First-principles data

Within PBEsol + transition-state theory with r²SCAN vibrations, the Al(i) defect in Al4Ca (I4/mmm) (remark: the same calculation in r2SCAN missed its lab check on diffusion in compounds) is found to have a log₁₀ of the defect's own diffusivity parallel to c (cm²/s, not multiplied by defect concentration) at 300 °C of -7.0.
Al surface vacancy on CuAl(110) (C2/m, Al-terminated) (ideal surface cut, minimum-energy termination, setting with β = 125°) was studied in PBEsol + transition-state theory with r²SCAN vibrations (remark: the same calculation in r2SCAN missed its lab check on pure metals' adatoms; a lower form of the defect may exist; this ideal face wouldn't be stable in equilibrium; the path runs obliquely to this direction), where its log10 D of the defect itself, not weighted by its concentration, in cm²/s at 300 °C along [1-10] equals -7.3, its log10 [δ_sD_s (cm³/s)] along [1-10], 100 °C, stoichiometric compound equals -21.5, its log10 [δ_sD_s (cm³/s)] along [1-10], 300 °C, stoichiometric compound equals -17.2 and its log10 [δ_sD_s (cm³/s)] along [1-10], 400 °C, stoichiometric compound equals -16.1.
Within r²SCAN + transition-state theory with r²SCAN vibrations, the Ni adatom on Si-terminated fluorite NiSi2(311) (lowest-energy termination, no surface reconstruction) (remark: this method missed its lab check on pure metals' adatoms; its lowest form is Ni on Si's site plus Si adatom; a lower path may exist; a lower form of the defect may exist; this ideal face wouldn't be stable in equilibrium) is found to have a log10 D of the defect itself, not weighted by its concentration, in cm²/s at 300 °C along [0-11] of -9.2.
Within RPBE + transition-state theory with r²SCAN vibrations, the Al adatom on Al2Sc(111) (C15 structure, Al termination) (lowest-energy termination, no surface reconstruction) (remark: the same calculation in r2SCAN missed its lab check on pure metals' adatoms) is found to have a log10 of the surface-defect hopping diffusivity in cm²/s at 300 °C of -8.3, a decimal logarithm of the thickness-weighted surface mass diffusivity δD in cm³/s at 100 °C in the stoichiometric crystal of -29.5, a decimal logarithm of the thickness-weighted surface mass diffusivity δD in cm³/s at 300 °C in the stoichiometric crystal of -22.4 and a decimal logarithm of the thickness-weighted surface mass diffusivity δD in cm³/s at 400 °C in the stoichiometric crystal of -20.5.
Within r²SCAN + transition-state theory with r²SCAN vibrations, the Ti adatom on Al-terminated Cmmm Al2Ti(001) (energetically favored termination of the ideal surface, Miller indices for a < b) (remark: this method missed its lab check on pure metals' adatoms; its lowest form is Ti on Al's site plus Al adatom; uses lower magnetic states in which it wasn't relaxed; this ideal face wouldn't be stable in equilibrium) is found to have a log10 D of the defect itself, not weighted by its concentration, in cm²/s at 300 °C along [100] of -11.8, a log10 [δ_sD_s (cm³/s)] along [100], 100 °C, stoichiometric compound of -36.5, a log10 [δ_sD_s (cm³/s)] along [100], 300 °C, stoichiometric compound of -27.0 and a log10 [δ_sD_s (cm³/s)] along [100], 400 °C, stoichiometric compound of -24.3.
Within PBEsol + transition-state theory with r²SCAN vibrations, the V(Sc) defect in ScSi (Cmcm) (remark: the same calculation in r2SCAN missed its lab check on diffusion in compounds) is found to have a log10 Dd ∥ b (defect diffusivity in cm²/s, T = 300 °C) of -25.1.
Within PBEsol + transition-state theory with r²SCAN vibrations, the Al vacancy on Al-terminated D513 Ni2Al3(10-10) (lowest-energy termination, no surface reconstruction) (remark: the same calculation in r2SCAN missed its lab check on pure metals' adatoms) is found to have a log10 of the defect diffusion coefficient in cm²/s at 300 °C perpendicular to [010] of -18.0, a log10 of the mass-transfer surface diffusivity δs·Ds in cm^3/s across [010] at 100 °C, stoichiometric composition of -47.0, a log10 of the mass-transfer surface diffusivity δs·Ds in cm^3/s across [010] at 300 °C, stoichiometric composition of -33.3 and a log10 of the mass-transfer surface diffusivity δs·Ds in cm^3/s across [010] at 400 °C, stoichiometric composition of -29.6.
Within PBEsol + transition-state theory with r²SCAN vibrations, Al vacancy in Al5W (P6322) (remark: the same calculation in r2SCAN missed its lab check on diffusion in compounds) is found to have a log₁₀ of the defect's own diffusivity parallel to c (cm²/s, not multiplied by defect concentration) at 300 °C of -8.6.
the Au vacancy on Al-terminated P21/m AuAl(001) (ideal surface cut, minimum-energy termination, setting with β = 92°) was studied in RPBE + transition-state theory with r²SCAN vibrations (remark: the same calculation in r2SCAN missed its lab check on pure metals' adatoms; its lowest form is Au vacancy plus Al on Au's site plus Au on Al's site; a lower path may exist; may depend on the cell's size; may not be converged with the cell's size; this ideal face wouldn't be stable in equilibrium), where its log10 of the defect diffusion coefficient in cm²/s at 300 °C perpendicular to [010] equals -10.7.
Within RPBE + transition-state theory with r²SCAN vibrations, atomic Rh adsorbed on the Si-terminated (011) facet of RhSi (structure type MnP) (lowest-energy termination, no surface reconstruction) (remark: the same calculation in r2SCAN missed its lab check on pure metals' adatoms) is found to have a log10 of the defect diffusion coefficient in cm²/s at 300 °C perpendicular to [100] of -11.2, a log10 of the mass-transfer surface diffusivity δs·Ds in cm^3/s across [100] at 100 °C, stoichiometric composition of -40.6, a log10 of the mass-transfer surface diffusivity δs·Ds in cm^3/s across [100] at 300 °C, stoichiometric composition of -29.7 and a log10 of the mass-transfer surface diffusivity δs·Ds in cm^3/s across [100] at 400 °C, stoichiometric composition of -26.7.
The V(Al) defect in HfAl (Cmcm) was studied in RPBE + transition-state theory with r²SCAN vibrations (remark: the same calculation in r2SCAN missed its lab check on diffusion in compounds), where its log₁₀ of the defect's own diffusivity parallel to c (cm²/s, not multiplied by defect concentration) at 300 °C equals -10.0.
Within RPBE + transition-state theory with r²SCAN vibrations, a vacancy on the Al sublattice at the Al/Sc-terminated (100) facet of L1_2-type Al3Sc (lowest-energy termination, no surface reconstruction) (remark: the same calculation in r2SCAN missed its lab check on pure metals' adatoms; uses lower magnetic states in which it wasn't relaxed) is found to have a log10 of the surface-defect hopping diffusivity in cm²/s at 300 °C of -20.6, a decimal logarithm of the thickness-weighted surface mass diffusivity δD in cm³/s at 100 °C in the stoichiometric crystal of -53.4, a decimal logarithm of the thickness-weighted surface mass diffusivity δD in cm³/s at 300 °C in the stoichiometric crystal of -37.1 and a decimal logarithm of the thickness-weighted surface mass diffusivity δD in cm³/s at 400 °C in the stoichiometric crystal of -32.5.
Within PBEsol + transition-state theory with r²SCAN vibrations, complex of one Al atom on an Os site and one Os vacancy in Os2Al3 (I4/mmm) (remark: the same calculation in r2SCAN missed its lab check on diffusion in compounds; uses lower magnetic states in which it wasn't relaxed) is found to have a log10 of the basal-plane defect diffusion coefficient in cm²/s at 300 °C of -23.4.
Within PBEsol + transition-state theory with r²SCAN vibrations, interstitial Hf in HfSi (Pnma) (remark: the same calculation in r2SCAN missed its lab check on diffusion in compounds; its lowest form is Hf on Si's site plus Si interstitial; a lower path may exist) is found to have a log₁₀ of the defect's own diffusivity parallel to c (cm²/s, not multiplied by defect concentration) at 300 °C of -16.7.
Within r²SCAN + transition-state theory with r²SCAN vibrations, an adsorbed Si atom on C49 ZrSi2(021) with Si termination (bulk-terminated surface) (remark: this method missed its lab check on pure metals' adatoms; a lower path may exist; another, rearranged cut of this plane is lower; this ideal face wouldn't be stable in equilibrium) is found to have a log10 of the defect diffusion coefficient in cm²/s at 300 °C perpendicular to [100] of -13.5.
the Al adatom on Li-terminated L12 Al3Li(100) (lowest-energy displacement pattern found for the top atoms in the termination's own unit cell) was studied in PBEsol + transition-state theory with r²SCAN vibrations (remark: the same calculation in r2SCAN missed its lab check on pure metals' adatoms; its lowest form is Al on Li's site plus Li adatom; may not be converged with the cell's size; this form of the face wouldn't be stable in equilibrium), where its log10 of the surface-defect hopping diffusivity in cm²/s at 300 °C equals -3.2, its decimal logarithm of the thickness-weighted surface mass diffusivity δD in cm³/s at 100 °C in the stoichiometric crystal equals -14.6, its decimal logarithm of the thickness-weighted surface mass diffusivity δD in cm³/s at 300 °C in the stoichiometric crystal equals -12.3 and its decimal logarithm of the thickness-weighted surface mass diffusivity δD in cm³/s at 400 °C in the stoichiometric crystal equals -11.7.
The V(Al) defect in Al3Nb (I4/mmm) (tetragonal D0_22-ordered, space group I4/mmm (No. 139)) was studied in RPBE + transition-state theory with r²SCAN vibrations (remark: the same calculation in r2SCAN missed its lab check on diffusion in compounds), where its log10 of the basal-plane defect diffusion coefficient in cm²/s at 300 °C equals -9.4.
Within PBEsol + transition-state theory with r²SCAN vibrations, a vacant Si site on the Lu/Si-terminated (001) facet of LuSi (structure type CrB) (bulk-terminated surface) (remark: the same calculation in r2SCAN missed its lab check on pure metals' adatoms; this ideal face wouldn't be stable in equilibrium) is found to have a log10 D of the defect itself, not weighted by its concentration, in cm²/s at 300 °C along [100] of -13.8, a log10 [δ_sD_s (cm³/s)] along [100], 100 °C, stoichiometric compound of -41.6, a log10 [δ_sD_s (cm³/s)] along [100], 300 °C, stoichiometric compound of -30.5 and a log10 [δ_sD_s (cm³/s)] along [100], 400 °C, stoichiometric compound of -27.4.
Within r²SCAN + transition-state theory with r²SCAN vibrations, the Si vacancy on Si-terminated CsCl-type RuSi(111) (ideal cut, lowest-energy termination) (remark: this method missed its lab check on pure metals' adatoms; this ideal face wouldn't be stable in equilibrium) is found to have a log10 of the surface-defect hopping diffusivity in cm²/s at 300 °C of -5.4, a decimal logarithm of the thickness-weighted surface mass diffusivity δD in cm³/s at 100 °C in the stoichiometric crystal of -39.4, a decimal logarithm of the thickness-weighted surface mass diffusivity δD in cm³/s at 300 °C in the stoichiometric crystal of -28.7 and a decimal logarithm of the thickness-weighted surface mass diffusivity δD in cm³/s at 400 °C in the stoichiometric crystal of -25.7.
the Si adatom on Ni-terminated δ-Ni2Si(100) (lowest-energy termination, no surface reconstruction) was studied in RPBE + transition-state theory with r²SCAN vibrations (remark: the same calculation in r2SCAN missed its lab check on pure metals' adatoms), where its log10 of the defect diffusion coefficient in cm²/s at 300 °C perpendicular to [010] equals -7.7, its log10 of the mass-transfer surface diffusivity δs·Ds in cm^3/s across [010] at 100 °C, stoichiometric composition equals -26.2, its log10 of the mass-transfer surface diffusivity δs·Ds in cm^3/s across [010] at 300 °C, stoichiometric composition equals -20.3 and its log10 of the mass-transfer surface diffusivity δs·Ds in cm^3/s across [010] at 400 °C, stoichiometric composition equals -18.7.
Within PBEsol + transition-state theory with r²SCAN vibrations, Ni on Al's site paired with one Al vacancy in Al3Ni (Pnma) (remark: the same calculation in r2SCAN missed its lab check on diffusion in compounds; its lowest form is Ni vacancy plus 2 × Ni on Al's site; a lower path may exist) is found to have a log10 Dd ∥ b (defect diffusivity in cm²/s, T = 300 °C) of -12.5.
a single aluminum adatom on the aluminum-terminated (100) face of CsCl-structured ScAl (lowest-energy termination, no surface reconstruction) was studied in RPBE + transition-state theory with r²SCAN vibrations (remark: the same calculation in r2SCAN missed its lab check on pure metals' adatoms), where its log10 of the surface-defect hopping diffusivity in cm²/s at 300 °C equals -4.5, its decimal logarithm of the thickness-weighted surface mass diffusivity δD in cm³/s at 100 °C in the stoichiometric crystal equals -24.3, its decimal logarithm of the thickness-weighted surface mass diffusivity δD in cm³/s at 300 °C in the stoichiometric crystal equals -18.7 and its decimal logarithm of the thickness-weighted surface mass diffusivity δD in cm³/s at 400 °C in the stoichiometric crystal equals -17.2.
Within r²SCAN + transition-state theory with r²SCAN vibrations, V_Mo on the bcc Mo(111) surface (bulk-terminated surface) (remark: this method missed its lab check on pure metals' adatoms; this ideal face wouldn't be stable in equilibrium) is found to have a log10 of the surface-defect hopping diffusivity in cm²/s at 300 °C of -14.9, a decimal logarithm of the surface diffusion product δD_s in cm³/s at 100 °C of -38.6, a decimal logarithm of the surface diffusion product δD_s in cm³/s at 300 °C of -28.2 and a decimal logarithm of the surface diffusion product δD_s in cm³/s at 400 °C of -25.3.
the Al adatom on Al/Pt-terminated fluorite PtAl2(110) (bulk-terminated surface) was studied in r²SCAN + transition-state theory with r²SCAN vibrations (remark: this method missed its lab check on pure metals' adatoms; this ideal face wouldn't be stable in equilibrium), where its log10 of the defect diffusion coefficient in cm²/s at 300 °C perpendicular to [-110] equals -15.4.
Ru divacancy in Ru (P63/mmc) was studied in RPBE + transition-state theory with r²SCAN vibrations (remark: the same calculation in r2SCAN missed its lab check on diffusion in compounds, but not in pure metals), where its log₁₀ of the defect's own diffusivity parallel to c (cm²/s, not multiplied by defect concentration) at 300 °C equals -12.8.
Re-Al divacancy in Re2Al (I4/mmm) was studied in r²SCAN + transition-state theory with r²SCAN vibrations (remark: this method missed its lab check on diffusion in compounds; a lower path may exist; uses lower magnetic states in which it wasn't relaxed), where its log10 of the basal-plane defect diffusion coefficient in cm²/s at 300 °C equals -21.8.
The V(Si) defect in NiSi (Pnma) was studied in RPBE + transition-state theory with r²SCAN vibrations (remark: the same calculation in r2SCAN missed its lab check on diffusion in compounds), where its log10 Dd ∥ b (defect diffusivity in cm²/s, T = 300 °C) equals -10.0.
Within r²SCAN + transition-state theory with r²SCAN vibrations, the Ti vacancy on the Si/Ti-terminated (001) surface of C49 TiSi2 (bulk-terminated surface) (remark: this method missed its lab check on pure metals' adatoms; a lower path may exist; a lower form of the defect may exist; uses lower magnetic states in which it wasn't relaxed; this ideal face wouldn't be stable in equilibrium) is found to have a log10 D of the defect itself, not weighted by its concentration, in cm²/s at 300 °C along [100] of -21.2.
a single calcium adatom on the calcium-terminated (010) face of CrB-structured CaSi (lowest-energy termination, no surface reconstruction) was studied in PBEsol + transition-state theory with r²SCAN vibrations (remark: the same calculation in r2SCAN missed its lab check on pure metals' adatoms), where its log10 D of the defect itself, not weighted by its concentration, in cm²/s at 300 °C along [001] equals -5.5, its log10 [δ_sD_s (cm³/s)] along [001], 100 °C, stoichiometric compound equals -37.1, its log10 [δ_sD_s (cm³/s)] along [001], 300 °C, stoichiometric compound equals -27.4 and its log10 [δ_sD_s (cm³/s)] along [001], 400 °C, stoichiometric compound equals -24.7.
The Al(i) defect in Al3Y (P6_3/mmc) was studied in r²SCAN + transition-state theory with r²SCAN vibrations (remark: this method missed its lab check on diffusion in compounds), where its log10 of the basal-plane defect diffusion coefficient in cm²/s at 300 °C equals -3.3.
Within RPBE + transition-state theory with r²SCAN vibrations, the Zr adatom on Si-terminated CrB-type ZrSi(010) (ideal cut, lowest-energy termination) (remark: the same calculation in r2SCAN missed its lab check on pure metals' adatoms; uses lower magnetic states in which it wasn't relaxed) is found to have a log10 D of the defect itself, not weighted by its concentration, in cm²/s at 300 °C along [001] of -5.4, a log10 [δ_sD_s (cm³/s)] along [001], 100 °C, stoichiometric compound of -47.6, a log10 [δ_sD_s (cm³/s)] along [001], 300 °C, stoichiometric compound of -34.2 and a log10 [δ_sD_s (cm³/s)] along [001], 400 °C, stoichiometric compound of -30.5.
Rh divacancy in Rh (Fm-3m) was studied in RPBE + transition-state theory with r²SCAN vibrations (remark: the same calculation in r2SCAN missed its lab check on diffusion in compounds, but not in pure metals), where its log₁₀ of the defect's own diffusivity (cm²/s, not multiplied by defect concentration) at 300 °C equals -10.6.